Calculations on a surface Al atom (bonded to 3 N, and to Cl of the adsorbate; level with the adsorbate-free surface's top heavy atom) beside intact adsorbed SiHCl3 on clean AlN(10-10) surface (adsorption density 1.08 nm⁻²) with PBEsol ΔSCF on r²SCAN+rVV10 geometries (remark: its lab check passed, but had no case like this; partly dissociated, with a bond stretched by over 18%; its calibration, in a metal, may not carry over; at best metastable, as a reacted form is lower) yield an Al 2p3/2 core ionization energy (relative to the vacuum level of the surface with no adsorbate, calibrated using one experimental peak) of 77.94 eV.
With PBEsol, we obtain for the band of the symmetric Si-C stretch of CH3 bonded to Si (one mode per cell) at the reacting site before the step O-H* + O-SiMe2(NMe2)* → (O)2SiMe2* + HNMe2 (earlier: SiMe2(NMe2)2 binds at O-H and loses NMe2 as HNMe2) on a-InGaZnO4 with 6.9 surface OH sites per nm² (lateral cell size 1.2 nm²) (remark: not checked against measurements; one small patch, and a learned potential made the glass; rough, from few k-points) an IR band intensity per simulation cell (sum over both field directions parallel to the surface) of 53 km/mol.
Calculations on interstitial H near the GeO2/Ge(110) interface (2.4 Å inside the Ge at interface 2, bonds to 2 Ge in the +1 charge state and to 1 Ge in the -1 charge state, Fermi level at Ge VBM, against molecular H2) with HISS (remark: one site in one model; not checked against measurements) yield a defect formation energy in charge state +1 of 0.94 eV, a defect formation energy in charge state 0 of 1.87 eV and a defect formation energy in charge state -1 of 2.20 eV.
With BEEF-vdW on rev-vdW-DF2 geometries, we obtain for an ordered monolayer of the amine C6H7N (R-NH2 → RNH2*, R = phenyl) on bare β-Mo2N(001) (areal density 3.69 nm⁻², 2-molecule supercell) (remark: this kind of calculation missed its lab check; r2SCAN+rVV10's magnetism here may be an artefact; such changes were mostly too negative; a ring has leant over, and binds through its carbons) a work function shift ΔΦ on coating of -1.19 eV.
With r²SCAN+rVV10, we obtain for the ligand transfer F* + Ga(NMe2)3 → NMe2* + GaF(NMe2)2, which hands NMe2 to a top In atom (originally bonded to 3 O and 3 F) on fluorinated In2O3(111) surface of the bixbyite phase at a F coverage of 3.4 nm⁻² (lateral cell area of 1.78 nm²) (remark: not checked against measurements) an E_rxn for the most stable form of the surface found, isolated reactants to isolated products of 0.06 eV.
With PBE0-D3(BJ) on r²SCAN+rVV10 geometries, we obtain for the reaction Si-O + CH3OH → Si-OCH3 + H-O of one molecule with one Si-O bond in porous organosilicate glass (SiCOH) with a CH3:Si ratio of 2:3 (Si27C18O45H54 model) (one bond chosen as representative, 1.61 Å long, coordination 4 O at the attacked Si and 2 Si at the leaving O, angle at that O 143°) (remark: the same calculation in r2SCAN+rVV10 missed its lab check on reaction energies; the glass is a bond-switching model) a reaction energy relative to the gas-phase molecule and the pristine glass (negative = exothermic) of 0.13 eV.
Calculations on lithium and tantalum co-doped AlN, hexagonal BN-like polymorph with planarity enforced, 4.17% and 4.17% of cation sites respectively (no applied stress, one SQS realization with cell contents Al44Li2Ta2N48) with LDA (remark: the same calculation in HSE06 missed its lab check) yield a calculated band gap (counting any defect levels) of 1.80 eV.
Calculations on aqueous [Cu(NH3)5(H2O)]³⁺ (octahedral, triplet) with B3LYP-D4/C-PCM with 12 explicit outer waters yield a Cu–NH₃ distance (mean) of 2.064 Å, a mean bond length ⟨Cu–Ow⟩ of 2.075 Å, a number of hydrogen bonds accepted from the solute by outer-shell water molecules of 11 and a number of solute–outer water hydrogen bonds with the solute as acceptor of 0.00.
With LDA, we obtain for perovskite SrZrO3 with 1 Bi and 1 Na both substituting for Sr per 8 formula units (most stable configuration found, stress-free, Pm symmetry, pseudocubic setting (a ≤ b ≤ c)) (remark: the same calculation in PBEsol on the r2SCAN+rVV10 structure missed its lab check; functionals give different space groups) an electronic dielectric constant along a of 4.91, a relative permittivity at optical frequencies for E ∥ b of 4.84 and a high-frequency relative permittivity parallel to the c axis of 4.84.
Calculations on the bond-breaking step CCCCC* → CCC* + C2* on the Al/Cu-terminated (101) slab of θ-CuAl2 with r²SCAN+rVV10//rev-vdW-DF2 (remark: not checked against measurements; the surface itself rearranges) yield a ΔrE for separately adsorbed species of 0.28 eV.
With PBE0-D3(BJ)/SMD//B3LYP-D4, we obtain for the aqueous cleavage of the Sn-O bond of SnF3-OSn(OH)3 (a cluster model of SnO2) by HF2⁻ (3 further explicit waters, etchant at 1 mol/L, an alternative to the lowest path found, a path on which the metal first binds the new group) (remark: this method missed its lab check; the metal has fewer neighbors than in many solids, so may react far more easily than its film; the metal may hold too few waters; ωB97M-V's barriers on metals are below measured ones; forms with a further bridge, which can be much lower, were left out) a Gibbs energy of activation at 25 °C taken as the largest increase from the reactants or any preceding minimum of 86.6 kJ/mol.
With PBEsol on HSE06 geometries, we obtain for the nitrogen–tin complex (NAs–SnGa) in gallium monoarsenide (GaAs) (charge 0, spin 1/2, about C3v symmetry, nucleus: Ga with 4 As at 2.45 to 2.47 Å, 5.95 Å from the atom with the most spin, mean of 3 alike) (remark: a mean over unlike nuclei or directions) a Voronoi spin population of the atom of 0.007 electrons.
With r2SCAN, we obtain for cleavage on the (11-20) plane of Sc (P63/mmc) (cut between atomic planes 1.67 Å apart) (remark: a lower, probably false magnetic state was set aside) a rigid-body separation energy E_sep at a crack opening of 0.15 Å of 0.038 J/m², a rigid-body separation energy E_sep at a crack opening of 0.3 Å of 0.138 J/m², a rigid-body separation energy E_sep at a crack opening of 0.45 Å of 0.278 J/m², a rigid-body separation energy E_sep at a crack opening of 0.6 Å of 0.442 J/m², a rigid-body separation energy E_sep at a crack opening of 0.8 Å of 0.678 J/m² and a rigid-body separation energy E_sep at a crack opening of 0.9 Å of 0.799 J/m².
With rev-vdW-DF2, we obtain for SiF3 adsorbed on silicon-terminated RhSi(011) with the MnP structure (lattice axes b < a < c) and a precoverage of 15.2 Si per nm² (simulation cell of 1.58 nm² in the surface plane) a Bader charge on the adsorbate (net) of -0.28 e, an adsorption-induced work function change of 0.35 eV and a highest harmonic wavenumber of the adsorbate of 900 cm⁻¹.
With LC-ωPBE-D3(BJ)/SMD//B3LYP-D4, we obtain for the aqueous cleavage of the Si-N bond of the silicon-rich nitride cluster model Si(SiH3)3-NHSiH3 by H3PO4 (3 extra explicit H2O, [etchant] = 1 M, direct route, no adduct) (remark: this method missed its lab check; no saddle was found, so a constrained structure stands in for it) a free-energy barrier from the separated reactants for Si–O bond formation and Si–N bond cleavage at 25 °C of 52.4 kJ/mol.
Calculations on O vacancy with added H near the amorphous La2O3/amorphous SiO2 interface (distance from interface 1 into the amorphous La2O3: 3.1 Å) with TASK (remark: one site in one model; the glass itself may hold the carrier; the same calculation in HSE06 missed its lab check) yield a defect level (0/-1) above EV of a-La2O3 of 4.09 eV.